DFT results

rev-vdW-DF2 gives a parallel bilayer of MgBr2 on GaSe in AbbA AbC stacking (sites labeled bottom to top, uppercase for anions and lowercase for cations, strained to the same lattice parameter) (remark: not checked against measurements; sensitive to the choice of valence shells) a total energy with respect to AbbA BcA stacking of 55.56 meV per unit cell and a d_int (distance between the layers' facing atomic planes) of 3.861 Å.